Computed values

Within HSE06, Mg on Ti's site next to interstitial H in rutile TiO2 [P42/mnm] (charge 0, spin 1/2, about C1 symmetry, nucleus: Ti with 6 O at 1.84 to 2.09 Å, 2.09 Å from the atom with the most spin) (remark: this charge is never the stable one) is found to have an isotropic ⁴⁷Ti hyperfine coupling a of 3.49 MHz, an axial ⁴⁷Ti hyperfine coupling b (A∥ = a + 2b) of -0.17 MHz, a quadrupole coupling eQVzz/h of ⁴⁷Ti of -20.4 MHz, a field-gradient asymmetry η of 0.12, a net spin on the atom (in its Voronoi cell) of -0.018 electrons and a net s spin on the atom (in its PAW sphere) of -0.001 electrons.
Within harmonic transition-state theory on r²SCAN+rVV10//rev-vdW-DF2, the reaction Ir(acac)3* → Ir(acac)2* + acac* on Ir(111) precovered with 3.7 CO per nm² (1.61 nm² cell, acac: acetylacetonate) (remark: the same calculation in rev-vdW-DF2 missed its lab check on clean surfaces' barriers; any barrier to entering the layer is left out; DFT didn't follow the whole path; may be too fast, as any rise to the separated fragments isn't counted) is found to have a log10 of the reaction probability per collision from the gas (300 °C, if the layer doesn't block it) of -0.6.
An ordered monolayer of the carboxylic acid C7HF5O2 (R-COOH → RCOO* + H*, R = pentafluorophenyl, H* on a surface anion) on bare m-HfO2(001) surface (1.9 molecules per nm², 1 per cell) was studied in BEEF-vdW on rev-vdW-DF2 geometries (remark: not checked against measurements; the surface may rebuild to a lower form; the reference surface relaxed to a lower form), where its reaction energy per molecule (from the uncoated surface and the gas, negative if favourable) equals -2.46 eV.
Within rev-vdW-DF2, atomic F adsorbed on Si-terminated MnP-type RhSi(011) (axes b < a < c) precovered with 10.1 F per nm² (1.58 nm² cell) (remark: the surface itself rearranges; the layer has a lower arrangement that the search missed; may include a further rebuilding of the surface) is found to have a shortest bond from adsorbate F to surface Si of 1.64 Å.
Within r²SCAN on r²SCAN+rVV10 geometries, the reaction Al-O + NH3 → Al-NH2 + H-O of one molecule with one Al-O bond in Al3O3N glass (at one 1.98 Å bond picked as typical, with the attacked Al bonded to 3 O and 2 N, and the leaving O to 3 Al at angles of 88° and 123° to the bond) (remark: not checked against measurements; a learned potential made the glass; other bonds change too; the search is unsure in glasses with a metal) is found to have an energy of the molecule beside the bond before it reacts (relative to the free gas and the empty glass) of 3.18 eV.
A Ga atom (bonded to 5 O at 1.89 to 2.05 Å) in amorphous oxide of In and Ga in the atomic ratio 1:5 (defect-free, quenched sample 8) was studied in r2SCAN (remark: such values missed their lab check; a learned potential made the glass), where its quadrupole coupling C_Q of ⁷¹Ga equals 16.0 MHz and its field-gradient asymmetry η equals 0.48.
Within r²SCAN ΔSCF, an In atom (neighbours O at 2.11, 2.15, 2.17, 2.28 and 2.31 Å; H at 1.77 Å; nearest metal Ga at 3.04 Å; 1.77 Å from the defect) at interstitial H (charge -1; as H on metal; nearest metals In at 1.8 Å, In at 2.1 Å, Ga at 2.7 Å, In at 3.2 Å and Ga at 3.4 Å) in amorphous oxide of In and Ga in the atomic ratio 1:1 (remark: not checked against measurements; a learned potential made the glass; usually not the lowest form at this charge; includes a lasting rearrangement of the glass; without the cell's charged background, about 0.2 eV higher per unit of positive charge) is found to have a core-level In 3d binding-energy shift (relative to its element's mean in the defect-free film) of -0.44 eV.
Within r2SCAN, a Ga atom (with a share of the trapped electrons; neighbours O at 1.85, 1.89 and 1.92 Å; nearest metal Ga at 2.49 Å; 1.52 Å from the defect) at an O vacancy (charge 0; the missing O was bonded to 3 Ga; nearest metals Ga at 1.5 Å, Ga at 1.5 Å, Ga at 2.0 Å, Ga at 3.2 Å and Zn at 3.3 Å) in amorphous Ga-Zn oxide (Ga:Zn = 5:1) (remark: such values missed their lab check; a learned potential made the glass; the sign means little, as η is near 1) is found to have a quadrupole coupling C_Q of ⁷¹Ga of 16.9 MHz and a field-gradient asymmetry η of 0.96.
Within scalar-relativistic LDA, a free pair of neutral lanthanum and lead atoms (lowest electronic state found, spin-unrestricted) (remark: unlike r2SCAN's) is found to have a net number of unpaired spins (0.7 Å apart) of 3.
Within HSE06, the hydrogen-magnesium pair (H_i–Mg_Zr) in monoclinic zirconium oxide [P21/c] (charge 0, spin 1/2, about C1 symmetry, nucleus: O with 1 Mg at 2.12 Å and 3 Zr at 2.15 to 2.26 Å, 2.61 Å from the atom with the most spin) (remark: this charge is never the stable one) is found to have a principal ¹⁷O hyperfine value (smallest in size) of 0.10 MHz, a principal ¹⁷O hyperfine value (middle in size) of 0.34 MHz, a principal ¹⁷O hyperfine value (largest in size) of -15.4 MHz and a core-polarization part of the isotropic ¹⁷O hyperfine coupling of 4.17 MHz.
Within r²SCAN+rVV10, the band of the bend of OH bonded to Si (the higher in wavenumber of 2 such; one mode per cell) at the reacting site after the step O-HfI3* + NH3 → O-HfI2(NH2)* + HI (earlier: HfI4 binds at O-H and loses I as HI) on low-cristobalite SiO2(101) (single-silanol coverage: 4.9 nm⁻²) (1.6 nm² cell) (remark: not checked against measurements; the product may have lower forms) is found to have an infrared intensity (per cell, field normal to the surface) of 17 km/mol.
Within RPBE + defect scattering theory, interstitial C next to a vacancy of La in Al2La [Fd-3m] (remark: not checked against measurements; a host atom left its site as it relaxed) is found to have a residual resistivity in the dilute limit of 67.1 μΩ cm per at.%.